First-principles data

| compound | symmetry | case | method | remark | result |
|---|---|---|---|---|---|
| gaseous W(tBu)Cl5 | - | name: (tert-butyl)pentachlorotungsten | binary-encounter-Bethe (BEB) theory on G0W0 levels//ωB97X-D3(BJ) | not checked against measurements | electron-impact ionization rate coefficient (Maxwellian electrons, kT = 2 eV) 7.6e-16 m³/s; electron-impact ionization rate coefficient (Maxwellian electrons, kT = 3 eV) 6.8e-15 m³/s; electron-impact ionization rate coefficient (Maxwellian electrons, kT = 5 eV) 4.7e-14 m³/s; electron-impact ionization rate coefficient (Maxwellian electrons, kT = 10 eV) 2.5e-13 m³/s |
| MoO2Br2 adsorbed on Mo(110) precovered with 10.7 CO per nm² | - | 1.12 nm² cell | optB88-vdW//rev-vdW-DF2 | the same calculation in rev-vdW-DF2 missed its lab check on clean surfaces; it may split as it lands | adsorption energy (negative if bound) -1.11 eV; change in adsorption energy from the clean surface (positive if weaker) 4.27 eV |
| fluorinated monoclinic HfO2(-111) at a coverage of 18.3 F nm⁻² | - | one impact of a neutral 25 eV Ne atom, vertical incidence, aimed 0.1 Å from the highest Hf, line passing 0.54 Å from an F at z = +1.8 Å and 0.10 Å from an Hf at z = 0 (z up from the top), slab 0 K, depth below the host's top atom, negative above | r2SCAN molecular dynamics | one trajectory, not a mean | kinetic energy of the projectile (at 0.8 fs) 24.99 eV; kinetic energy of the projectile (at 5 fs) 24.77 eV; kinetic energy of the projectile (at 9.3 fs) 21.21 eV; kinetic energy of the projectile (at 13.5 fs) 8.51 eV; kinetic energy of the projectile (at 16 fs) 5.82 eV; kinetic energy of the projectile (at 24.8 fs) 6.04 eV |
| Si-I | - | nearest-neighbor As_Si–Zn_Si pair, net spin moment: 1 μB for charge 0, 0 μB for charge -1 | DFT-r2SCAN | less sure for a partly filled level; depends on the cell's size; such barriers missed their lab check, and real ones can be far lower | Marcus capture barrier (electron capture at charge 0) 2.21 eV; Marcus capture barrier (hole capture at charge -1) 0.15 eV |
| 2H-AlN | - | nearest-neighbor Zr_Al–v_Al pair, charge 0, spin 1, about Cs symmetry, nucleus: N with 3 Al at 1.87 to 1.89 Å, with the most spin, mean of 2 alike | DFT-HSE06 | - | principal ¹⁴N hyperfine value (smallest in size) -4.58 MHz; principal ¹⁴N hyperfine value (middle in size) -4.71 MHz; principal ¹⁴N hyperfine value (largest in size) 52.3 MHz; core-polarization part of the isotropic ¹⁴N hyperfine coupling -18.8 MHz |
| hydroxylated alpha-Al2O3 (0001) carrying 15.3 × 10¹⁴ bridging OH/cm² | - | band of the umbrella of CH3 bonded to Si (3 modes per cell) at the reacting site before the step O-SiMe3* + TiCl4 → O-TiCl3* + SiMe3Cl (earlier: SiMe3(NMe2) binds at O-H and loses NMe2 as HNMe2), 1.4 nm² per periodic cell | r2SCAN+rVV10 | such values missed their lab check in r2SCAN+rVV10 | harmonic wavenumber (intensity-weighted mean) 1246 cm-1; harmonic wavenumber with D in place of H 992 cm-1 |
| a (100) superlattice of anatase TiO2 and HfO2 | - | 3 and 1 cation planes in turn, stress-free, space group P21/m, the ideal anatase cell's axes, single domain at 0 K and fixed strain | r2SCAN+rVV10 with PBEsol's Born charges and ε∞ | this method missed its lab check | lowest principal static permittivity 23.9; middle principal static permittivity 67.8; highest principal static permittivity 85.1 |
| TaC | Fm-3m, #225 | (111) cleavage, fracture surfaces ending in C and Ta layers respectively, originally 1.29 Å apart | DFT-r2SCAN | not checked against measurements; r2SCAN probably overstates the clean faces' magnetism | rigid work of separation (both faces together, unrelaxed) 10.14 J/m²; peak traction (in rigid separation) 70.4 GPa; opening at the peak traction 0.67 Å; rigid work of separation per broken bond 1.82 eV |